rock-salt yttrium nitride [Fm-3m]; DFT (r2SCAN); orientationally averaged effective hole mass (harmonic average) 0.377 m_0
ordered Hg0.5Zn0.5S [Pmc21]; hybrid DFT (HSE06); calculated maximum gap around the Fermi energy 1.608 eV; calculated occupied-unoccupied gap 1.608 eV
RbBrCl2 [R-3m], iodine atom occupying a bromine lattice site (IBr), site fraction 1/12; DFT (LDA) (remark: doubtful: it includes the strain energy of another functional's geometry); substitution energy -0.15 eV
manganese antimonate [P-31m], bismuth atom occupying an antimony lattice site (BiSb), with 25% bismuth; hybrid DFT (HSE06); unit-cell parameter a 5.265 Å; lattice constant c 4.681 Å; mean distance between the dopant and its 6 nearest neighbours 2.080 Å; atomic volume change ΔΩ/Ω0 2.208 %